Simulation summary

G0W0@r²SCAN predicts that InGa$_2$As$_3$ [#9] has a calculated G₀W₀ quasiparticle band gap of 1.02 eV.
G0W0@r²SCAN predicts that Ca2AlNbO6 [P21/c] has a calculated G₀W₀ quasiparticle band gap of 5.76 eV.
G0W0@r²SCAN predicts that cubic CaTa$_2$O$_6$ has a calculated G₀W₀ quasiparticle band gap of 4.41 eV. When CaTa2O6 (phase not stated) is measured, the band gap is 4.0 eV.
G0W0@r²SCAN predicts that Ga$_3$BN$_4$ [#8] has a calculated G₀W₀ quasiparticle band gap of 3.99 eV.